DFT results

* trigonal TiWNi2Zn2 (P-3m1): MS0 density of states within about 0.2 eV of the Fermi level 0.399 states/eV per atom
* rhombohedral MgB (R-3m): r2SCAN-L density of states within about 0.2 eV of the Fermi level 0.226 states/eV per atom, mean Fermi velocity 6.978 10⁵ m/s, Drude plasma energy (mean over directions) 5.661 eV, Drude plasma energy (in the basal plane) 6.069 eV, Drude plasma energy (along c) 4.741 eV, resistivity times mean free path, ρλ (mean over directions) 13.17 10⁻¹⁶ Ω m²
* orthorhombic LaAg3Si2 (Cmmm): DFT-PBEsol density of states within about 0.2 eV of the Fermi level 0.361 states/eV per atom, shear modulus (Hill average) 39.95 GPa, Young's modulus (Hill average) 106.1 GPa, Drude plasma energy (mean over directions) 5.298 eV, resistivity times mean free path, ρλ (mean over directions) 13.76 10⁻¹⁶ Ω m², Poisson's ratio (Hill average) 0.328
* tetragonal Ge2SiC (P-4m2), P = 12 GPa: DFT-r2SCAN density of states within about 0.2 eV of the Fermi level 0.040 states/eV per atom
* TiRuPdPt (Pmmm): TPSS density of states within about 0.2 eV of the Fermi level 0.836 states/eV per atom, mean Fermi velocity 3.603 10⁵ m/s
* monoclinic RhCuTe4 (P2/m), -1.6% uniaxial strain parallel to [100]: r2SCAN+D3(BJ) density of states within about 0.2 eV of the Fermi level 0.347 states/eV per atom
* Pt6AuMn (Fm-3m): AM05+SOC (remark: not the ground state; doubtful) density of states within about 0.2 eV of the Fermi level 1.068 states/eV per atom
* rhombohedral SrIrGe2 (R-3m): DFT-HSE06 density of states within about 0.2 eV of the Fermi level 0.508 states/eV per atom, mean Fermi velocity 4.925 10⁵ m/s
* tetragonal LaSc3N4 (P4/mmm), fixed YSc3N4 cell: DFT-PBEsol density of states within about 0.2 eV of the Fermi level 0.153 states/eV per atom
* tetragonal ScPt2Sn (P4/mmm): HISS+SOC density of states within about 0.2 eV of the Fermi level 0.334 states/eV per atom, mean Fermi velocity 7.377 10⁵ m/s
* hexagonal Mo2Ru3Ni (P-6m2), shear strain of +2.25% between the [11-20] and [1-100] directions: HISS density of states within about 0.2 eV of the Fermi level 0.569 states/eV per atom, spin polarisation near the Fermi level 2.19 %, largest spin moment on one atom 0.966 μB
* tetragonal CdCuOS (P4/nmm), under biaxial strain of +1.5% in the (100) plane, other dimensions fixed: DFT-PBEsol density of states within about 0.2 eV of the Fermi level 0.301 states/eV per atom, energy relative to the unstrained cell 3.309 meV/atom, mean in-plane stress, positive in tension 2.143 GPa
* orthorhombic Ta7Mo (Cmmm): DFT-PBEsol density of states within about 0.2 eV of the Fermi level 1.158 states/eV per atom
* trigonal BaMgPd2In2 (P-3m1): DFT-PBEsol density of states within about 0.2 eV of the Fermi level 0.526 states/eV per atom
* tetragonal Hf2AgCu (P4mm): DFT-r2SCAN density of states within about 0.2 eV of the Fermi level 0.519 states/eV per atom, mean Fermi velocity 4.696 10⁵ m/s, Drude plasma energy (mean over directions) 4.431 eV, Drude plasma energy (in the basal plane) 4.716 eV, Drude plasma energy (along c) 3.796 eV, resistivity times mean free path, ρλ (mean over directions) 13.31 10⁻¹⁶ Ω m²
* rhombohedral VTa2N3 (R32), fixed VW2N3 cell: DFT-r2SCAN density of states within about 0.2 eV of the Fermi level 0.039 states/eV per atom
* rhombohedral Pb2HfNbO6 (R3m): r2SCAN+rVV10 density of states within about 0.2 eV of the Fermi level 0.446 states/eV per atom
* cubic Cu7Si (Fm-3m), +0.5% uniaxial strain parallel to [110]: DFT-r2SCAN density of states within about 0.2 eV of the Fermi level 0.255 states/eV per atom, energy relative to the unstrained cell 0.153 meV/atom, uniaxial stress, positive in tension 0.843 GPa
* alpha-ThSi2-type LaSi2 (I41/amd): DFT-r2SCAN density of states within about 0.2 eV of the Fermi level 0.428 states/eV per atom
* tetragonal YPdMgGe2 (I-4m2): DFT-PBEsol density of states within about 0.2 eV of the Fermi level 0.210 states/eV per atom, shear modulus (Hill average) 53.76 GPa, Young's modulus (Hill average) 136.3 GPa, elastic constant C11 151.4 GPa, elastic constant C12 68.85 GPa, elastic constant C13 67.16 GPa
* orthorhombic WCuAl (Imma), fixed TaCuAl cell: DFT-PBEsol density of states within about 0.2 eV of the Fermi level 0.347 states/eV per atom, Drude plasma energy (mean over directions) 3.111 eV, resistivity times mean free path, ρλ (mean over directions) 22.77 10⁻¹⁶ Ω m²
* Ti2ZnAl (I4/mmm): mBEEF density of states within about 0.2 eV of the Fermi level 0.873 states/eV per atom, mean Fermi velocity 3.517 10⁵ m/s
* orthorhombic NbSbS (Immm): DFT-HSE06 density of states within about 0.2 eV of the Fermi level 0.618 states/eV per atom
* hexagonal TaRh5 (P-62m): WC density of states within about 0.2 eV of the Fermi level 1.229 states/eV per atom